gaseous HtBu-amd (name: N,N'-di-tert-butylacetamidine) was studied in ωB97M-V//ωB97X-D3(BJ), where its ionisation energy (vertical) equals 7.86 eV and its adiabatic ionisation energy equals 7.36 eV. an isolated Mo adatom on W(110) whose top layer contains In at a fraction of 1/4 was studied in r²SCAN+rVV10 (remark: the added element's arrangement is assumed), where its shortest distance to an W atom at the most stable adsorption site equals 2.47 Å, its vertical distance above the outermost atom of the clean surface, at the minimum-energy site equals 1.17 Å, its Bader charge at the most stable site equals -0.12 e and its adatom local spin magnetic moment, magnitude, by Hirshfeld analysis at the energetically most favourable site equals 0.00 μB. The reaction Si-O + HCl → Si-Cl + H-O of one molecule with one Si-O bond in low-k organosilicate glass (SiCOH) with a 1:1 CH3:Si ratio (Si22C22O33H66 supercell) (averaged over 3 representative bonds) was studied in PBE0-D3(BJ) on r²SCAN+rVV10 geometries (remark: barely checked against measurements; the glass is a bond-switching model; probably about 0.2 eV too low, to judge by coupled cluster on molecules), where its saddle-point energy (isolated molecule + pristine glass taken as zero) equals 1.29 eV and its energy barrier relative to the most stable pre-reaction complex at the bond equals 1.62 eV. Within PBE0-D3(BJ), the gas-phase reaction IrH(PF3)4 → IrH(PF3)3 + PF3 (remark: not checked against measurements) is found to have a reaction enthalpy for bond cleavage at 298 K of 176.8 kJ/mol and a reaction entropy ΔS_r (298 K, 1 bar) of 202 J/(mol K). Substitutional Se on the O site in InGaZnO4 (indium gallium zinc oxide) (space group P2/m, #10) (ordered cation arrangement, at the O site with 1 Ga and 3 In nearest neighbours, mean distance 2.15 Å, net magnetization 1 μB in charge state +1 and 0 μB in charge state 0, metastable structure in charge state +1) was studied in HSE06 (remark: one charge is never the lowest (negative U)), where its ΔQ (+1/0) equals 2.96 amu^½ Å and its maximum atomic displacement between charge states +1 and 0 equals 0.24 Å. an isolated CO molecule on defect-free, free-standing hexagonal bilayer SiO2 (in the physisorbed state) was studied in HSE06-D3(BJ) on r²SCAN+rVV10 geometries, where its calculated E_LUMO − E_HOMO at Γ (84 sheet atoms per periodic cell) equals 7.35 eV. Within detailed balance with unit sticking on optB88-vdW//rev-vdW-DF2, the CH3CH2I/Ru(0001) adsorption system (remark: the same calculation in rev-vdW-DF2 missed its lab check on binding energies) is found to have a common logarithm of the desorption rate coefficient k_des in s⁻¹ at 200 °C of 1.8, a common logarithm of the desorption rate coefficient k_des in s⁻¹ at 300 °C of 4.3 and a common logarithm of the desorption rate coefficient k_des in s⁻¹ at 400 °C of 6.0. the reaction Ni(dmap)2(g) + 1/2 Si2Cl6(g) → NiSi(s) + CH3N(CH3)CH2C(CH3)O(g) + CH3NCH2(g) + 3/2 C2H2(g) + 3 HCl(g) + H2O(g) (dmap: 1-dimethylamino-2-propoxide) was studied in RPBE//rev-vdW-DF2 (remark: this method missed its lab check, putting depositions too far uphill), where its reaction energy without zero-point or thermal corrections equals 4.99 eV, its Gibbs free energy change at 200 °C for gaseous reactants and products each at 1 bar equals -0.53 eV, its Gibbs free energy change at 300 °C for gaseous reactants and products each at 1 bar equals -1.53 eV and its Gibbs free energy change at 400 °C for gaseous reactants and products each at 1 bar equals -2.53 eV. Within transition-state theory on ωB97M(2)//PBE0-D3(BJ), the gas-phase reaction Cd(OiPr)2 → Cd(OH)(OiPr) + propene (remark: not checked against measurements) is found to have a decadic logarithm of k∞ in s⁻¹ at a temperature of 200 °C of -13.9, a decadic logarithm of k∞ in s⁻¹ at a temperature of 300 °C of -8.9 and a decadic logarithm of k∞ in s⁻¹ at a temperature of 400 °C of -5.5. Within PBEsol, a vacancy on an O site in a stack of amorphous Ta2O5 with TiN(001) electrodes on both sides (interface 1, 2.1 Å from the electrode's outermost plane, site bonded to 2 Ta and 1 Ti, 8.6×10¹³ /cm²) (remark: one site in one model) is found to have a ΔN_Bader of the electrode due to the defect (positive for electrons gained) of 0.20. Substitutional Si on the S site in 2H-moly disulfide was studied in DD-RSH-CAM, where its highest stable charge q equals 0.00 e and its lowest stable charge state equals -2 e. Within PBE0-D3(BJ)/SMD//B3LYP-D4, the aqueous cleavage of the Si-As bond of Si(OH)3-AsH2 (a cluster model of arsenic-doped silicon) by HF (explicit solvation by 3 further H2O, 1 mol dm⁻³ etchant, by an associative mechanism) (remark: this method missed its lab check; in ωB97M-V/SMD it lies below a neighboring minimum, so is no barrier from that side) is found to have a TS3 Gibbs energy vs. free reactants (2 H transfers, 25 °C) of 25.6 kJ/mol. Within PBEsol + Landauer transport, the W impurity in the Σ19 (116)[1-10] symmetric tilt boundary of bcc molybdenum (substitutional solute on the Mo site, 3.27 atoms nm⁻²) (remark: the same calculation in r2SCAN missed its lab check on pure metals' clean boundaries; the solute hardly binds there; the solute's site lies off the boundary plane; may not be converged) is found to have a solute-induced increase in specific grain boundary resistance of 0.009 fΩ m², an AR of 0.829 fΩ m², a 1 − T̄ (T̄ = mean electron transmission probability) of 51.4 % and an areal Landauer conductance of 0.6197 ×10¹⁵ S/m². Within HSE06, substitutional Ge on the Zr site in monoclinic zirconium(IV) oxide (charge -1, spin 1/2, about C1 symmetry, nucleus: Zr with 7 O at 2.04 to 2.28 Å, 3.65 Å from the atom with the most spin) (remark: this charge is never the stable one; the isotropic part lacks core polarization) is found to have an anisotropic component (A∥ − A_iso)/2 of the ⁹¹Zr hyperfine tensor of -1.43 MHz. Cl occupying Mo sites at a symmetric tilt boundary in C11b MoSi2 (boundary plane (112), tilt axis [1-10]) (segregant areal density 1.22 nm^-2) was studied in r2SCAN, where its smallest distance between an chlorine atom and any silicon atom equals 2.42 Å, its smallest distance between an chlorine atom and any molybdenum atom equals 2.56 Å and its Δδ_n (normal expansion, relative to clean GB) equals 0.10 Å. Within r²SCAN+rVV10, the reaction Si-C + HF → Si-F + H-C of one molecule with one Si-C bond in bridged organosilica glass (SiCOH) with 25% CH2 and 75% O bridges (simulated as Si32C16O48H32) (one representative site, d(Si–C) = 1.85 Å, attacked Si bound to 2 O + 2 C, leaving C to 2 H + 2 Si, ∠Si–C–X = 105°, 109°, 118°) (remark: the glass is a bond-switching model) is found to have a ZPE correction to the energy of the unreacted molecule next to the bond (relative to the free gas and bare glass) of 0.07 eV, a zero-point energy correction to the transition-state energy relative to the free gas and the empty glass of -0.04 eV and a zero-point energy correction to the reaction energy (relative to the free gas and the empty glass) of 0.13 eV. Within r²SCAN+rVV10, ZrO2:Y (Pca2₁, 6.25% cation-site substitution, 1.56% of O sites vacant for charge balance) ((001) layer under equibiaxial strain of -1%, one Zr30Y2O63 special quasi-random cell, domain-wall-free switching through Pbcm with oxygen displaced across the cation layers) is found to have a transition-state cell volume normalised by the number of cation sites of 33.23 Å³ and a calculated band gap (at the transition state) of 3.7 eV. the surface reaction CH3C(a) → CH3(a) + C(a) over Al-terminated CuAl2(001) (θ phase) was studied in optB88-vdW//rev-vdW-DF2 (remark: not checked against measurements), where its energy change of the surface reaction, each species adsorbed on its own equals 0.55 eV. Substitutional Mg on the Ge site in quartz-type germanium(IV) oxide was studied in r²SCAN with HSE06 band edges + a polaron self-interaction correction (remark: the host's gap may be too narrow; the carriers probably lie mostly on the host's atoms), where its ε(-/2-) − E_v equals 3.42 eV and its E_c − ε(-/2-) equals 2.07 eV. polar orthorhombic HfO2 (space group Pca2_1) with 6.25% of the cations replaced by Y and 6.25% by Nb (biaxially strained (+2%) (001) film, one Hf28Y2Nb2O64 special quasi-random supercell, monodomain state, direction 1 the long axis and direction 3 the polar axis, with P measured from fluorite) was studied in LDA (remark: not checked against measurements), where its piezoelectric modulus d33,f of a laterally clamped film along the surface normal equals -6.01 pm/V. Within PBEsol, ZrO2:Mg (Pca2₁, 6.25% cation-site substitution, 3.12% of O sites vacant for charge balance) (stress-free cell, one SQS of composition Zr30Mg2O62, uniform +P to -P reversal, polar ↔ spacer layers) (remark: not checked against measurements) is found to have a switching barrier E_b of 29.2 meV per formula unit, a ΔE(reversed − initial), same dopant site occupancy of 25.6 meV per formula unit and a spontaneous polarisation along c, taken as half the switched charge of 43.7 μC/cm². gaseous NiI(NH2) (name: amidoiodonickel) was studied in PBE0-D3(BJ)//ωB97X-D3(BJ) (remark: not checked against measurements), where its ionisation energy (vertical) equals 8.93 eV and its EA_ad equals 2.07 eV. The reaction OH* + iPrOH → OiPr* + H2O (iPrOH = isopropanol) on OH-terminated amorphous HfO2 (6.7 OH nm⁻²) (1.19 nm² supercell) was studied in r²SCAN+rVV10 (remark: one patch of a glass that a learned potential made), where its partial charge of the reacting Hf atom at the transition state from Bader analysis equals 2.74 e and its partial charge of the reacting H atom at the transition state from Bader analysis equals 0.62 e. An O-site vacancy in alpha-aluminum(III) oxide (most favourable atomic arrangement for each defect charge) was studied in HSE06 (remark: not checked against measurements), where its relaxation volume of the defect with charge 0 equals -1.1 Å³, its slope of the defect formation energy versus biaxial strain in the (001) plane (tensile positive) for charge state 0 equals 28 meV/%, its dE_f/dε for uniaxial stress ∥ [100] (ε > 0 in tension, q = 0, min. over orientations) equals -7 meV/% and its rate of change of the formation energy with uniaxial-stress tensile strain along [100], q = 0, highest value over orientations equals 18 meV/%. Within r²SCAN+rVV10, the reaction O-H* + HfCl4 → O-HfCl3* + HCl at a full inhibitor layer of butanethiol (bound by BuSH + OH* → C4H9S* + H2O; 3.1 per nm²), less one molecule per cell, on OH-terminated amorphous Ta2O5 (4.7 OH nm⁻²) (1.27 nm² supercell) (remark: an unconfirmed saddle; one patch of a glass that a learned potential made; the slab has a lower form) is found to have a partial charge of the reacting O atom at the transition state from Bader analysis of -1.24 e, a partial charge of the reacting H atom at the transition state from Bader analysis of 0.46 e, a partial charge of the reacting Hf atom at the transition state from Bader analysis of 2.49 e and a partial charge of the reacting Cl atom at the transition state from Bader analysis of -0.48 e. the gas-phase reaction Si(CH3)2(N(CH3)2)2 + cyclo[OSiH2OSiH2] → Si(CH3)2(N(CH3)2)(OSiH2OSiH2N(CH3)2) (second reactant: a molecular model of a siloxane ring of two Si; surface modeled: silica) was studied in ωB97M-V//ωB97X-D3(BJ), where its Eckart tunnelling correction κ for the highest-energy TS at 100 °C equals 1, its Eckart tunnelling correction κ for the highest-energy TS at 200 °C equals 1, its Eckart tunnelling correction κ for the highest-energy TS at 300 °C equals 1 and its Eckart tunnelling correction κ for the highest-energy TS at 400 °C equals 1. Within r²SCAN+rVV10, the 180° domain wall on the (10-10) plane in wurtzite Al0.926Mg0.037Ti0.037N (IDB* boundary (zigzag), random-alloy model with 216 sites, one configuration only) is found to have a mean Al bond length in the bulk-like region of a domain of 1.892 Å, a mean Mg bond length in the bulk-like region of a domain of 2.031 Å, a mean Ti bond length in the bulk-like region of a domain of 1.920 Å, a mean bond distance around Al atoms at the domain wall of 1.886 Å, a mean bond distance around Mg atoms at the domain wall of 2.036 Å and a mean bond distance around Ti atoms at the domain wall of 1.916 Å. Within transition-state theory on r²SCAN+rVV10, the reaction Si-F + NH3 → Si-NH2 + HF of one molecule with one Si-F bond in amorphous silicon oxyfluoride (SiOF) whose F atomic fraction is 7% (represented by Si36F8O68) (at one 1.58 Å bond picked for a low transition state, with the attacked Si bonded to F at 1.58, O at 1.60, O at 1.61 and O at 1.62 Å, and the leaving F to Si at 1.58 Å, the 1st of 2 such) (remark: not checked against measurements; the glass is a bond-switching model; other bonds change too; may be several orders of magnitude too high; the highest of 2 saddles; rough, as the saddle's unstable mode wasn't resolved; no tunnelling or back reaction) is found to have a log₁₀ of the elementary-step rate constant in s⁻¹ once the molecule has reached the bond, at 25 °C of 2.9 and a log10 of the number of reactions per bond per second at 25 °C when equilibrated with the gas at 1 bar of -3.4. Within ωB97X-D3(BJ), the insertion reaction SiH4 + SiH2 → Si2H6 in the gas phase is found to have a reacting Si-H bond length in reactant 1 of 1.48 Å, a Mayer bond order (MBO) of the reactive Si–H bond in the first reactant of 0.96 and a Si Hirshfeld charge (first reactant) of 0.29 e. Within r2SCAN, interstitial H at the (113) twin boundary of C54-TiSi2 (areal solute density 1.4 atoms/nm², lattice parameters ordered a < b < c) (remark: not checked against measurements) is found to have an energy of segregation from the same kind of site in bulk TiSi2 to the most stable site (negative if bound) of -0.60 eV. An In atom (bonded to 3 C, and to Al and 2 Ru of the surface) of intact adsorbed InMe3 on clean RuAl(110) (θ = 1.00 nm⁻²) was studied in PBEsol ΔSCF on r²SCAN+rVV10 geometries (remark: its lab check passed, but had no case like this; its calibration, in a metal, may not carry over; at best metastable, as a reacted form is lower), where its In 3d5/2 binding energy (referenced to the Fermi level, calibrated to one measured line) equals 443.65 eV. the gas-phase reaction TeCl(OiPr) → TeCl + OiPr was studied in a collision-limit estimate on ωB97M-V//PBE0-D3(BJ) (remark: not checked against measurements; spin-orbit coupling is treated only roughly), where its upper-limit estimate of log10(k_∞ / s⁻¹) at T = 200 °C equals -6.1, its upper-limit estimate of log10(k_∞ / s⁻¹) at T = 300 °C equals -1.8 and its upper-limit estimate of log10(k_∞ / s⁻¹) at T = 400 °C equals 1.2.